Simulation summary

trigonal potassium zinc gallium antimonide (K3Zn2GaSb3) (space group P31m, trigonal) by r²SCAN+rVV10 → ρ 4.06 g/cc, energy relative to the most stable decomposition products 70 meV/atom, energy of cohesion 2.36 eV/atom, N(E_F) 0.25 per eV per atom
rock-salt rubidium iodide (space group Fm-3m, cubic) by DFT (r2SCAN) → formation enthalpy -1.7 eV/atom [expt.: formation enthalpy -334 kJ/mol (cubic, 298 K)]
monoclinic silver phosphate (space group Cm, monoclinic) by hybrid DFT (HSE06) → theoretical smallest direct gap 2.12 eV
triclinic lanthanum copper rhodium oxide (La4Cu3RhO12) (space group P-1, triclinic) by DFT (r2SCAN) → total magnetic moment per atom 0.1 μB per atom
tetragonal titanium vanadium antimonide (TiV2Sb) (space group P4_2/mmc, tetragonal) by DFT (PBE) → total magnetic moment per atom 0.0 μB per atom
Sc2CoSb4 (space group P-4m2) by DFT (PBE) → ρ 6.58 g/cc, energy relative to the most stable decomposition products 92 meV/atom, energy of cohesion 3.95 eV/atom, N(E_F) 0.82 per eV per atom
Mg2ZnP2 (space group Pbcn) by DFT (r2SCAN) → total magnetic moment per atom 0.0 μB per atom
monoclinic Ba3O(CO4) (space group C2/c, monoclinic) by DFT (r2SCAN) → total magnetic moment per atom 0.0 μB per atom
KRuF6 (space group R-3m) by r²SCAN+rVV10 → cell volume per atom 14 Å3/atom
tetragonal barium gadolinium cobalt oxide (BaGdCo2O5) (space group P4/mmm, tetragonal) by DFT (r2SCAN) → ρ 7.17 g/cc, energy relative to the most stable decomposition products 22 meV/atom, energy of cohesion 5.62 eV/atom, N(E_F) 0.31 per eV per atom
tetragonal barium silver carbide (BaAg2C4) (space group P4/mmm, tetragonal) by r²SCAN+rVV10 → formation enthalpy 0.5 eV/atom
LiSi2BN4 (space group Pmc21) by DFT (r2SCAN) → theoretical band gap 4.9 eV
Mg3P2Te (space group P6322) by r²SCANh → cell volume per atom 27 Å3/atom
monoclinic wolframite-type copper tungstate (space group P2/c, monoclinic) by DFT (PBEsol) → theoretical band gap 0.1 eV [expt.: CuWO4 (P-1): band gap 2.3 eV]
RbGaSn2S6 (space group P1) by r²SCAN+rVV10 → ρ 3.68 g/cc, energy relative to the most stable decomposition products 24 meV/atom, energy of cohesion 3.72 eV/atom
rhombohedral Zr-Ti-Ni compound ZrTi2Ni9 (space group R-3m, rhombohedral) by DFT (r2SCAN) → cell volume per atom 12 Å3/atom